Simulation summary

CaFeO2 (R-3m) / PBEsol+DMFT at 600 K / fraction of states at the poorer edge of the gap from a single magnetic species in dynamical mean-field theory: 82 %